Computed values

Crystal & Space group & System & Theory & Lowest static frequency in the superlattice at 300 K by SCPH in a potential corrected to r2SCAN [cm⁻¹] & Static frequency of the softest mode that doubles the cell at 300 K by SCPH in a potential corrected to r2SCAN [cm⁻¹] & Static frequency of the lowest optical mode at Γ at 300 K by SCPH in a potential corrected to r2SCAN [cm⁻¹] & Anharmonicity σ, with zero-point motion, at 300 K by SCPH in a potential corrected to r2SCAN & Volume at 300 K by SCPH in a potential corrected to r2SCAN [Å³ per atom] & Vibrational free energy at 300 K by SCPH in a potential corrected to r2SCAN [meV per atom] \\
\hline
LaGaGe & P3m1, No. 156 & temperature: 300 & self-consistent phonons (a learned potential corrected by r2SCAN, on DFT's structure as the potential relaxed it when warm) & 41 & 72 & 121 & 0.19 & 24.00 & -37.1 \\